Calculated properties

Within GGA-PBEsol, Sr3PbGe2Se8 in C2 is found to have an electron effective mass of 0.58 m0. AgCuIn2Te4 in I-42m was studied in r²SCAN (remark: doubtful: the gap is so narrow that the bands may be inverted), where its electron effective mass equals 0.03 m0. Within HSE, K2Mg2AsBi in P4mm is found to have an electron effective mass of 0.13 m0. rhombohedral ScYLa2O6 in R3, #146 was studied in LDA (remark: doubtful), where its electron effective mass equals 0.74 m0.